{"compound": "pristine Mo(110)", "system": "reaction SiMe3(NHSiMe3) → hmds* + H* (by N-H scission; SiMe3(NHSiMe3) = hexamethyldisilazane), 1.12 nm² cell", "method": "r2SCAN+rVV10", "N–H separation at the saddle point for the bond that breaks [angstrom]": 1.46, "lower bound on the saddle-point imaginary frequency [cm-1]": 1344}